We ran r2SCAN+U on Fe₂CrVO₆ (space group R3, No. 146) and found that its calculated band-gap energy is 0.94 eV. We ran GGA-PBE on chalcopyrite MgSnP₂ and found that its calculated band-gap energy is 1.18 eV.